Computed values

r²SCAN on HSE06 geometries predicts that a v_Al-Hf_Al pair in alpha-Al2O3 (charge 0, spin 1, about C1 symmetry, nucleus: Al with 6 O at 1.84 to 1.99 Å, 3.38 Å from the atom with the most spin) has a ²⁷Al CQ of -1.82 MHz and a spin-up minus spin-down electron count in the atom's Voronoi cell of -0.005 electrons.
r²SCAN on HSE06 geometries gives a S_N-Hf_Al pair in AlN (charge +1, spin 1/2, about Cs symmetry, nucleus: Al with 4 N at 1.86 to 1.96 Å, 2.83 Å from the atom with the most spin) a ²⁷Al CQ of -5.32 MHz and a spin-up minus spin-down electron count in the atom's Voronoi cell of 0.016 electrons.